Calculated properties

titanium aluminum boride (TiAl$_7$B$_4$) (space group P$\bar{3}$m1) by r²SCAN -> density 3.08 g/cm³, energy above competing phases 80 meV/atom, cohesive energy 4.76 eV/atom, states at Fermi level 0.27 per eV per atom
intermetallic Lu$_2$Rh$_3$Cd (space group P4/mmm) by r²SCAN -> formation energy -0.77 eV per atom
CaGeP$_2$S$_6$ (space group P2$_1$/c) by r2SCAN+rVV10 -> volume 21.6 Å³ per atom
Sr$_2$YSbO$_6$ (space group Fm$\bar{3}$m) by r²SCAN (remark: without LO-TO splitting) -> highest zone-center phonon frequency 819 cm⁻¹
LN-type zinc metatitanate, temperature: 300 by Boltzmann equation in r2SCAN -> mean lattice thermal conductivity at 300 K by the Boltzmann equation in r2SCAN 5.25 W/(m K), lattice thermal conductivity in r2SCAN at 300 K in the worst direction 5.00 W/(m K), ratio of the best direction's lattice thermal conductivity to the worst's at 300 K by the Boltzmann equation in r2SCAN 1.14, mean width of the phonons, as a share of their frequency, at 300 K by the Boltzmann equation in r2SCAN 3.4 %, share of the lattice thermal conductivity that is tunnelling between modes at 300 K by the Boltzmann equation in r2SCAN 11 %
AuCN (gold cyanide) (space group R3m) by r²SCAN -> formation energy 0.40 eV per atom
Pb$_2$InS$_2$I (space group P3m1) by r2SCAN with spin-orbit coupling -> Rashba coefficient of the valence edge in r2SCAN 0.98 eV Å, valley splitting of the valence edge in r2SCAN 0.000 meV
intermetallic ScZn$_{10}$Al$_2$ (space group Immm) by r2SCAN+rVV10 -> formation energy -0.14 eV per atom
La6MoO12 (space group R-3) by HSE06 -> calculated least direct gap 3.75 eV
cotunnite (PbCl2) (space group Pnma) by r2SCAN+rVV10 -> lowest optical vibration at Γ 26 cm⁻¹, highest vibration at Γ, with the longitudinal shift 226 cm⁻¹
CsSbSe$_2$ (space group Cc) by r²SCAN -> net magnetic moment 0.00 μB per atom
β-B2O3 (space group Cmc21), gap: HSE06, wavelength: 589, thickness: 500 by an independent-particle absorption spectrum (r2SCAN, shifted to HSE06's gap) -> calculated height of the onset of absorption above the band gap 0.29 eV, refractive index at 589 nm 1.67, birefringence at 589 nm 0.020 [experiment: B2O3 (amorphous, vitreous): refractive index = 1.463 (287.6 K); B2O3 (hexagonal, P3121): size of the birefringence = 0.033]
sodium calcium gold antimonide (Na$_2$Ca$_3$AuSb$_3$) (space group Amm2) by DD-RSH-CAM with spin-orbit coupling -> calculated band gap 0.97 eV
ZrSeS2 (space group Pm) by HSE06+D3 -> calculated least direct gap 1.43 eV, density 4.74 g/cm³, energy above competing phases 11 meV/atom
intermetallic Y$_3$Pd$_2$Pt$_4$In$_3$ (space group P$\bar{3}$m1) by r²SCAN -> net magnetic moment 0.00 μB per atom
LiAlS$_2$ (lithium aluminum disulfide) (space group I$\bar{4}$2d) by HSE06 -> calculated band gap 4.60 eV